Compound; Symmetry; System; Functional; Remark; Result
Zn2HgMgSe4; P-4m2; under biaxial strain of -4.5% in the (001) plane, other dimensions fixed; PET-OMat-S (machine-learned potential); without LO-TO splitting; maximum zone-center phonon frequency (no LO-TO splitting) 348 cm^-1
WB2; Cmmm; -; OFR2; -; electronic DOS in a window of about ±0.4 eV centered on the Fermi energy 0.446 states/eV per atom
Rb2SeCl4Br2; I4/mmm; -; PET-OMat-S+D3(BJ) (machine-learned potential); -; mean atomic volume 29.7 Å³/atom
Ga3Y2N5; Imm2; -; DFT (r2SCAN); -; "directionally averaged hole effective mass (harmonic mean) 0.862 m_0; shear modulus (VRH average) 76.66 GPa; E_Hill 195.9 GPa; Poisson's ratio (Voigt–Reuss–Hill average) 0.278; polycrystalline longitudinal sound velocity 6.486 km s⁻¹"
TaBS; R-3m; -; DFT (r2SCAN); -; electronic DOS in a window of about ±0.2 eV centered on the Fermi energy 0.153 states/eV per atom
Sc2ZnSeS3; Cm; in the ZnGa2SeS3 lattice; HISS; -; calculated lowest direct bandgap 3.217 eV
SnNiPdTi; F-43m; -; DFT-PBEsol; -; lowest zone-centre optic mode frequency (negative when imaginary) 87.45 cm^-1
NbZn2Ag; P4/mmm; -; r2SCAN+SOC; -; mean atomic volume 15.7 Å³/atom
Ni2PtCoN; P4/mmm; -; MACE-MPA-0 (machine-learned potential); not the ground state; incompressibility 215 GPa
AlGa2AuIr2Ti3; Amm2; -; DFT-PBEsol; without LO-TO splitting; maximum zone-center phonon frequency (no LO-TO splitting) 365 cm^-1
YLiS2; P-3m1; -; DFT-PBEsol; -; "directionally averaged hole effective mass (harmonic mean) 0.531 m_0; shear modulus (VRH average) 28.35 GPa; E_Hill 71.02 GPa; single-crystal elastic constant C11 119.1 GPa; single-crystal elastic constant C12 34.72 GPa"
Cd2SrGeSi; Fmm2; -; DFT-PBEsol; -; "electronic DOS in a window of about ±0.4 eV centered on the Fermi energy 0.354 states/eV per atom; highest Γ-point phonon frequency of the simulation cell 321.6 cm^-1"
Rb2SCl4IBr; I4; on the lattice of K2SCl4IBr; r2SCAN+D3(BJ)-ATM+SOC; -; calculated band gap Eg 1.39 eV
BiPbO2F; P21/m; uniaxial strain ε = +1.5% along [001]; DFT (r2SCAN); -; mean atomic volume 18.3 Å³/atom
CoNi3Te8; R-3; -; PBEsol+DMFT; -; calculated band gap Eg 0.00 eV
MgCa2SbAs; Cmc21; -; DFT (r2SCAN); -; calculated band gap Eg 0.96 eV
GaInSc2O6; P-3m1; -; DFT-PBEsol; -; mean atomic volume 12.1 Å³/atom
YTi2N3; I4/mmm; at 1.5 GPa; rMS-RPBEl; -; mean atomic volume 11.3 Å³/atom
ordered Ga0.875Al0.125S; P3m1; +1% strain along [11-20], no Poisson relaxation; r2SCAN+D3(BJ); -; lowest zone-centre optic mode frequency (negative when imaginary) 15.05 cm^-1
Ga2Sc6N; Fm-3m; -; PET-OMat-S (machine-learned potential); -; "shear modulus (VRH average) 57.06 GPa; E_Hill 138.6 GPa; single-crystal elastic constant C11 146.6 GPa; single-crystal elastic constant C12 47.87 GPa; single-crystal elastic constant C44 62.87 GPa; Poisson's ratio (Voigt–Reuss–Hill average) 0.214"
CuRh3; P4/mmm; -; hybrid DFT (HSE06); -; "electronic DOS in a window of about ±0.2 eV centered on the Fermi energy 0.709 states/eV per atom; Fermi-surface average of vF 5.039 10⁵ m/s"
Cs2SrMg2S4; C2/m; +1.6% biaxial strain in the (001) plane, other dimensions held; MACE-MPA-0+D3(BJ) (machine-learned potential); -; lowest zone-centre optic mode frequency (negative when imaginary) 37.71 cm^-1
Cu2CaSiS4; I-42m; -; SevenNet-0 (machine-learned potential); -; "single-crystal elastic constant C44 23.22 GPa; Poisson's ratio (Voigt–Reuss–Hill average) 0.385; polycrystalline longitudinal sound velocity 4.859 km s⁻¹; transverse elastic wave velocity in the polycrystal 2.103 km s⁻¹; Debye temperature from elastic constants 261.6 K"
InAl3Mg2Se8; R-3m; -; DFT-PBEsol; -; "transverse elastic wave velocity in the polycrystal 2.349 km s⁻¹; Debye temperature from elastic constants 275.9 K"